DFT results

rhombohedral K2CdC2O6 in No. 166 / r2SCAN (remark: without LO-TO splitting) / maximum zone-center phonon frequency (no LO-TO splitting): 1414 cm⁻¹